Calculated properties

Si/Ti-terminated C54-TiSi2(131) surface with one top-plane Ti atom replaced by Ta, unit cell with a < b < c | RPBE on rescaled rev-vdW-DF2 geometries (remark: the same calculation in rev-vdW-DF2 missed its lab check on pure metals) | substitutional formation energy E_form (Ta supplied by solid tantalum, Ti removed to solid titanium): 0.78 eV | segregation energy relative to the equivalent site 4.6 Å below the surface (negative if this site is favored): 0.63 eV
4H-SiC [P63mc, #186], O_i–C_i center, μ_tot(q = 0) = 0 μB, μ_tot(q = -1) = 1 μB, q = 0 in a metastable atomic configuration | HISS (remark: such values missed their lab check) | Eem for electron capture at q = 0 (vertical, if radiative): 1.04 eV | vertical photoionization energy for electron emission from charge state -1: 2.14 eV | Eem^vert (h⁺ capture, initial q = -1): 1.54 eV | vertical photoionisation energy for hole release from charge state 0: 2.64 eV